Calculated properties

## a rearranged form of fluorinated monoclinic ZrO2(-111), with F, after adsorbing 4.5 HF per nm², 1.33 nm² cell
r2SCAN+rVV10 results
remark: a rebuilt layer, which a real surface needn't reach
mean net atomic charge (Bader) of added H with 1 O neighbors: 0.64 e
d(H-O), mean for added H bonded to 1 O: 0.966 angstrom

## the gas-phase dissociation MoO2EtCl → Mo(O)EtCl + O
ωB97M-V//ωB97X-D3(BJ) results
remark: not checked against measurements; a ground state's spin is unsure
BDE at 0 K: 6.17 eV

## corundum-type Ga<sub>2</sub>O<sub>3</sub>, Y dopant on a Ga site
HSE06 hybrid DFT results
remark: a further charge may be stable
minimum stable charge q<sub>min</sub>: 0.00 e

## gas-phase reaction C6H5NH2 + Si(NH2)(OSiH3)3 → NH3 + Si(OSiH3)3(NHC6H5), second reactant: a molecular model of an amino group on oxide; surface modeled: silicon oxynitride
ωB97X-D3(BJ) results
Δ‡S at 298 K and 1 bar (singlet PES, referenced to separated reactants): -241.5 J/(mol K)
ZPE contribution to ΔH‡ relative to the separated reactants on the singlet surface: 2.1 kJ/mol